RPA@r2SCAN predicts that CdZnO2 (P4/mmm, #123) has a ΔH_mix relative to ZnO (Fm-3m) and CdO (Fm-3m) of 116.4 meV/atom.